{"formula": "LaScGe (lanthanum scandium germanide)", "sg": "No. 139", "case": "(100) slab, film 8.6 angstroms in thickness", "xc": "PBEsol", "computed bandgap energy [eV]": 0.00}
{"formula": "HfMoN2", "sg": "P-6m2", "xc": "revPBE", "electronic DOS in a window of about ±0.2 eV centered on the Fermi energy [states/eV per atom]": 0.269, "avg. Fermi velocity v_F [10⁵ m/s]": 2.430}
{"formula": "rock-salt SnTe", "sg": "Fm-3m", "case": "(001) surface, 6.3 Å film", "xc": "r²SCAN", "surface energy [J/m^2]": 0.14}
{"formula": "K2Cu2Cl3Br3", "sg": "No. 8", "xc": "PET-OMat-S (machine-learned potential)", "heat of formation [eV atom⁻¹]": -1.11}
{"formula": "InGaO3 (indium gallium oxide)", "sg": "No. 148", "case": "Ga-site Sn, 1 in every 8 substituted", "xc": "PBEsol", "remark": "doubtful: it includes the strain energy of another functional's geometry", "substitutional energy [eV]": 1.24}
{"formula": "TiSnSe4 (titanium tin selenide)", "sg": "No. 11", "xc": "PBE+D3(BJ)", "remark": "doubtful: the average over energy may be far from the value at the Fermi level itself, and can even change the other way", "electronic DOS in a window of about ±0.4 eV centered on the Fermi energy [states/eV per atom]": 0.289}
{"formula": "barium monosilicide (BaSi)", "sg": "No. 63", "case": "(001) slab, film 10.2 angstroms in thickness", "xc": "PBE", "remark": "doubtful: it includes the strain energy of another functional's geometry", "surface energy [J/m^2]": 0.51}
{"formula": "Fe2AlGaF10 (iron aluminum gallium fluoride)", "sg": "No. 12", "xc": "LDA", "magnetization M [μB per atom]": 0.57}
{"formula": "HfTiO4", "sg": "P21", "case": "Nb substituting for Ti, 25% Nb", "xc": "PBEsol", "total spin magnetic moment of the cell [μ_B]": 1, "max. atomic spin moment m_s [μ_B]": 0.244}
{"formula": "AlBN2", "case": "B-site Zn in a sheet, 1 in every 8 substituted", "xc": "HSE06", "ionization potential (IP) [eV]": 6.24}
{"formula": "Na4Ag4SeSTe2", "sg": "No. 107", "xc": "HSE06@PBE", "computed bandgap energy [eV]": 0.96}
{"formula": "zinc-blende aluminium phosphide", "sg": "No. 216", "case": "neutral antisite Al on the P sublattice, 32-atom supercell", "xc": "HSE03", "computed maximum bandgap in the neighbourhood of the Fermi energy [eV]": 0.435, "computed E_LUMO − E_HOMO [eV]": 0.000, "max. atomic spin moment m_s [μ_B]": 0.186, "experiment": "undoped AlP (F-43m): band gap 2.5 eV (0 K)"}
{"formula": "Ge3Si3N8", "sg": "No. 174", "case": "N-site O (next to 3 Si), 1 in every 16 substituted", "xc": "AM05", "computed maximum bandgap in the neighbourhood of the Fermi energy [eV]": 2.712, "computed E_LUMO − E_HOMO [eV]": 0.000}
{"formula": "WMoSTe3", "sg": "No. 26", "case": "nanosheet, thickness of 2 layers", "xc": "rev-vdW-DF2", "mean NN distance [Å]": 2.574, "thickness between the outermost atoms [Å]": 10.78, "average spacing between adjacent layers [Å]": 7.001}
{"formula": "matlockite-type BaFI", "case": "I-site Te, 1 in every 8 substituted", "xc": "revPBE", "remark": "doubtful: it includes the strain energy of another functional's geometry", "substitutional energy [eV]": 2.52}
{"formula": "InGaSe2 (indium gallium selenide)", "case": "nanosheet", "xc": "HSE06", "remark": "doubtful", "E_vac − E_CBM [eV]": 4.02}